First-principles data

Q: What does MACE-MPA-0 (machine-learned potential) give for Cs2PtCl4IBr in I4mm?
A: The lowest optical phonon at the zone centre (negative if imaginary) is 26.92 cm⁻¹.

Task: estimate the vdW-DF3-opt1 result for CuLaGe in P-6m2 ((0001) in-plane biaxial strain of +1.5%, no out-of-plane cell relaxation).
Answer: lowest optical phonon at the zone centre (negative if imaginary) 93.73 cm⁻¹

Task: estimate the PET-OMat-S (machine-learned potential) result for Zn3Au4Mn2 in C2/m.
Answer: lowest optical phonon at the zone centre (negative if imaginary) 45.05 cm⁻¹

Task: estimate the PET-OMAD-S (machine-learned potential) result for Cu2In3Sn in Cmmm.
Answer: lowest optical phonon at the zone centre (negative if imaginary) -46.87 cm⁻¹

Q: What does MACE-MPA-0 (machine-learned potential) give for lithium monoboride in P6_3/mmc?
A: The lowest optical phonon at the zone centre (negative if imaginary) is 125.7 cm⁻¹.

Q: What does SevenNet-0 (machine-learned potential) give for TaNiBa4O8 in Cmmm?
A: The lowest optical phonon at the zone centre (negative if imaginary) is 74.62 cm⁻¹.

Q: What does LDA give for TaI3Br in C2/m?
A: The lowest optical phonon at the zone centre (negative if imaginary) is 48.54 cm⁻¹.

Q: What does SevenNet-0 (machine-learned potential) give for Sn3Cu2AuPd6 in Pmmm (-2.25% biaxial strain parallel to (010))?
A: The lowest optical phonon at the zone centre (negative if imaginary) is 22.97 cm⁻¹.

Q: What does MACE-MPA-0 (machine-learned potential) give for LaAu2ZnPb in P4/nmm?
A: The lowest optical phonon at the zone centre (negative if imaginary) is -44.45 cm⁻¹.

Task: estimate the PET-OMat-S (machine-learned potential) result for Rh12ZrHfTi2 in I4/mmm.
Answer: lowest optical phonon at the zone centre (negative if imaginary) 100.3 cm⁻¹

Task: estimate the SevenNet-0 (machine-learned potential) result for Co4PtNi in Pmm2.
Answer: lowest optical phonon at the zone centre (negative if imaginary) 67.62 cm⁻¹

Task: estimate the rVV10 result for CB4Cl6O in R3m (at 0.5 GPa).
Answer: lowest optical phonon at the zone centre (negative if imaginary) 34.66 cm⁻¹

Task: estimate the PET-OMat-S+D3(BJ) (machine-learned potential) result for C3H6N8O in P2_1/c.
Answer: lowest optical phonon at the zone centre (negative if imaginary) 48.20 cm⁻¹

Task: estimate the PET-OMat-S (machine-learned potential) result for VCu2 in Immm.
Answer: lowest optical phonon at the zone centre (negative if imaginary) 140.9 cm⁻¹

Task: estimate the r2SCAN result for MnFe2 in P-3m1 (remark: doubtful).
Answer: lowest optical phonon at the zone centre (negative if imaginary) 113.0 cm⁻¹

Task: estimate the PET-OMat-S (machine-learned potential) result for Cu2InSb in P2_1/m.
Answer: lowest optical phonon at the zone centre (negative if imaginary) 54.97 cm⁻¹

Q: What does PET-OMat-S (machine-learned potential) give for GaIn2LiI4 in P2/m?
A: The lowest optical phonon at the zone centre (negative if imaginary) is -32.28 cm⁻¹.

Q: What does MACE-MPA-0 (machine-learned potential) give for Ag7LaO12 in Im-3?
A: The lowest optical phonon at the zone centre (negative if imaginary) is 75.64 cm⁻¹.

Q: What does GAM give for Pb2HgMgAs4 in I-4?
A: The lowest optical phonon at the zone centre (negative if imaginary) is 34.41 cm⁻¹.

Task: estimate the PET-OMat-S (machine-learned potential) result for TlFe7N2 in P4/mmm.
Answer: lowest optical phonon at the zone centre (negative if imaginary) 75.61 cm⁻¹

Task: estimate the HSE06 result for Hf2Zr2C3O in R-3m.
Answer: lowest optical phonon at the zone centre (negative if imaginary) 97.42 cm⁻¹

Q: What does MACE-MPA-0 (machine-learned potential) give for In2Cu2PtCoZr2 in P-4m2?
A: The lowest optical phonon at the zone centre (negative if imaginary) is 20.84 cm⁻¹.

Task: estimate the MACE-MPA-0 (machine-learned potential) result for B5AlN4As2 in R3.
Answer: lowest optical phonon at the zone centre (negative if imaginary) 168.5 cm⁻¹

Task: estimate the PET-OMat-S (machine-learned potential) result for Nb2Ta3C5 in Immm.
Answer: lowest optical phonon at the zone centre (negative if imaginary) 87.05 cm⁻¹

Q: What does PBEsol+D3(BJ) give for CFN in Pmmn (at 1.5 GPa)?
A: The lowest optical phonon at the zone centre (negative if imaginary) is 67.71 cm⁻¹.

Q: What does PET-OMat-S (machine-learned potential) give for InAuGeSe4 in I-4?
A: The lowest optical phonon at the zone centre (negative if imaginary) is 35.11 cm⁻¹.

Task: estimate the PET-OMat-S (machine-learned potential) result for In6Ca2SiGe in Amm2.
Answer: lowest optical phonon at the zone centre (negative if imaginary) -43.54 cm⁻¹

Task: estimate the PBEsol result for AlCoMg2 in P6_3/mmc.
Answer: lowest optical phonon at the zone centre (negative if imaginary) 112.0 cm⁻¹

Task: estimate the PET-OMAD-S (machine-learned potential) result for PbCaCs2Br6 in Fm-3m.
Answer: lowest optical phonon at the zone centre (negative if imaginary) -30.36 cm⁻¹

Q: What does PET-OMat-S (machine-learned potential) give for Al6Rh5Pt in Cmmm?
A: The lowest optical phonon at the zone centre (negative if imaginary) is 100.7 cm⁻¹.

Q: What does LDA give for a 2D sheet of PbFI?
A: The lowest optical phonon at the zone centre (negative if imaginary) is 42.27 cm⁻¹.

Task: estimate the WC result for a sheet of NbS2.
Answer: lowest optical phonon at the zone centre (negative if imaginary) 217.1 cm⁻¹